Formula; Symmetry; Method; Mean distance from Zr to its 5 nearest neighbours [Å]
ZrTaSi2C4; P1; DFT-r2SCAN; 2.268